DFT results

- Si(100)-(2×1), with one F on each dimer atom, C atom (in C2H5; bonded to 2 H and C, and to Si of the surface) of reacted GaEt3 (split into C4H10FGa (with F from the slab, with no bond to the surface) and C2H5 (on Si)), coverage 0.85 per nm²: PBEsol ΔSCF on r²SCAN+rVV10 geometries (remark: its lab check passed, but had no case like this; other products may be lower) core-level C 1s binding energy (from the vacuum level of the adsorbate-free surface, calibrated to one measured line) 290.08 eV
- amorphous SiO$_{2}$ bearing 4.1 OH groups per square nanometer, C atom (in C2H5Al; bonded to 3 H and C) of the adsorbed product of the step O-H* + O-AlEt2* → (O)2AlEt* + C2H6 (earlier: AlEt3 monomer binds at O-H and loses Et as C2H6), areal coverage of 0.69 per square nanometer: r²SCAN ΔSCF on r²SCAN+rVV10 geometries (remark: its lab check passed, but had no case like this; one small patch, and a learned potential made the glass; the surface is metastable, as it has a lower form; the product may have lower forms) core-level C 1s binding energy (from the vacuum level of the adsorbate-free surface, calibrated to one measured line) 290.52 eV